First-principles data

ScFe2C2 in Fddd, no. 70 by DFT-r2SCAN => average Bader charge of Sc 1.65 e, average Bader charge of Fe 0.49 e, average Bader charge of C -1.32 e
La2RhSn3 in Cm, no. 8 by DFT-r2SCAN => average Bader charge of La 1.38 e, average Bader charge of Rh -1.21 e, average Bader charge of Sn -0.52 e